YCu2Si2 in I4/mmm, (100) surface, 7.9 Å film by LDA (remark: doubtful: it includes the strain energy of another functional's geometry) -> surface formation energy 1.94 J m-2
Ru5Rh in #187, (11-20) slab, 5.4 Å thick by PET-MAD-S 1.6 (machine-learned potential) -> surface formation energy 3.42 J m-2
Ta6Fe7 in R-3m, (10-11) surface, 12.3 Å film by GGA-PBEsol -> surface formation energy 3.44 J m-2
GeSi3C3Sn in #38, (010) slab, 17.2 Å thick by GGA-PBEsol -> surface formation energy 1.40 J m-2
Co4Ni5 in #139, (001) slab, 5.2 Å thick by MACE-MPA-0 (machine-learned potential) -> surface formation energy 2.49 J m-2
AgAlO2 in I-42d, (110) surface, 10.5 Å film by r²SCAN -> surface formation energy 1.53 J m-2
Ba4TeI4 in #12, (010) slab, 4.9 Å thick by r²SCAN -> surface formation energy 0.32 J m-2
LiMnF4 in P21/c, (010) surface, 9.3 Å film by r²SCAN -> surface formation energy 0.47 J m-2
WIr2Al in #123, (110) slab, 4.0 Å thick by r²SCAN -> surface formation energy 2.97 J m-2
TiCoAl in #107, (100) slab, 8.5 Å thick by BEEF-vdW (remark: doubtful: it includes the strain energy of another functional's geometry) -> surface formation energy 2.39 J m-2
LaYBi in I4/mmm, (001) surface, 8.9 Å film by GGA-PBEsol -> surface formation energy 0.83 J m-2
Pb3Zn2S5 in C2/m, (010) surface, 8.2 Å film by MACE-MPA-0 (machine-learned potential) -> surface formation energy 0.12 J m-2
Ta4Ru5Zn in P4/mmm, (110) surface, 6.7 Å film by LDA (remark: doubtful: it includes the strain energy of another functional's geometry) -> surface formation energy 2.78 J m-2
Ta3Au2 in #139, (001) slab, 22.8 Å thick by HSE (remark: doubtful: it includes the strain energy of another functional's geometry) -> surface formation energy 1.86 J m-2
MgLaPdAg in #160, (11-20) slab, 4.6 Å thick by HSE (remark: doubtful: it includes the strain energy of another functional's geometry) -> surface formation energy 0.89 J m-2
VNbO4 in #13, (001) slab, 5.0 Å thick by r²SCAN -> surface formation energy 1.30 J m-2
Pt4Pd3 in Immm, (010) surface, 3.9 Å film by HSE (remark: doubtful: it includes the strain energy of another functional's geometry) -> surface formation energy 1.77 J m-2
Pb2RuBiO6 in #14, (001) slab, 4.2 Å thick by r²SCAN (remark: not the ground state) -> surface formation energy 0.82 J m-2
KInTe2 in #140, (100) slab, 12.8 Å thick by r²SCAN -> surface formation energy 0.20 J m-2
Ru2Ir2Co in #160, (11-20) slab, 9.3 Å thick by SOGGA (remark: doubtful: it includes the strain energy of another functional's geometry) -> surface formation energy 3.44 J m-2
V2GeO6 in #12, (100) slab, 13.8 Å thick by r²SCAN -> surface formation energy 0.52 J m-2
Ir2In5 in #15, (001) slab, 11.4 Å thick by PET-OMAD-S (machine-learned potential) -> surface formation energy 1.20 J m-2
CoPdSb2 in #164, (10-10) slab, 6.8 Å thick by PET-OMat-S (machine-learned potential) -> surface formation energy 0.75 J m-2
ScIrGa2 in #11, (001) slab, 4.8 Å thick by PET-OMAD-S (machine-learned potential) -> surface formation energy 1.27 J m-2